Simulation summary

| Crystal | System | Theory | Remark | C_Q (e²qQ/h) of ¹⁷O [MHz] |
|---|---|---|---|---|
| low-density non-crystalline InGaZnO4 (mass density 4.75 g/cm³) | O atom (bonded to 1 In, 1 Ga and 1 Zn; 3.20 Å from the defect) at interstitial H (charge -1; as H on metal; nearest metals In at 1.9 Å, In at 1.9 Å, Ga at 3.2 Å, Ga at 3.2 Å and Zn at 3.3 Å) | HSE06 on r2SCAN geometries | such values missed their lab check; a learned potential made the glass; usually not the lowest form at this charge; includes a lasting rearrangement of the glass | 5.30 |